Calculated properties

Formula & Case & Theory & Remark & Segregation energy from the same sort of site in bulk Al3Sc (negative if bound) (most stable site) [eV] \\
\hline
Co_Al at the Σ11 (113)[1-10] STGB in L1₂ Al3Sc & 0.9 solute atoms per nm² & RPBE & not checked against measurements; the solute's site lies off the boundary plane & 0.21 \\